Simulation summary

DFT-PBEsol gives SrCaPt3Zn (R3m) (+1.5% uniaxial strain along [1-100], other dimensions held) (remark: without LO-TO splitting) a maximum zone-center phonon frequency (no LO-TO splitting) of 221 cm⁻¹.
DFT-r2SCAN predicts that Zn2AlBiO6 (R3) (remark: without LO-TO splitting) has a maximum zone-center phonon frequency (no LO-TO splitting) of 656 cm⁻¹.
DFT-PBEsol predicts that tetragonal RbLiGa$_2$S$_4$ (I$\bar{4}$) (remark: without LO-TO splitting) has a maximum zone-center phonon frequency (no LO-TO splitting) of 359 cm⁻¹.
DFT-HSE06 predicts that orthorhombic GaInNAs (Pmn2$_1$) (remark: without LO-TO splitting) has a maximum zone-center phonon frequency (no LO-TO splitting) of 584 cm⁻¹.
DFT-r2SCAN gives trigonal Ti$_3$VAl$_2$C$_2$ (P3m1) (remark: without LO-TO splitting) a maximum zone-center phonon frequency (no LO-TO splitting) of 663 cm⁻¹.
DFT-r2SCAN gives monoclinic Rb$_2$InScS$_4$ (P2/m) (on the lattice of Rb2YScS4) (remark: without LO-TO splitting) a maximum zone-center phonon frequency (no LO-TO splitting) of 289 cm⁻¹.
DFT-PBEsol predicts that γ′-trinickel aluminide (Pm$\bar{3}$m) (+1% uniaxial strain along [001]) (remark: without LO-TO splitting) has a maximum zone-center phonon frequency (no LO-TO splitting) of 343 cm⁻¹.
DFT (LDA) predicts that monoclinic NiAsS$_4$ (C2/m) (remark: without LO-TO splitting) has a maximum zone-center phonon frequency (no LO-TO splitting) of 369 cm⁻¹.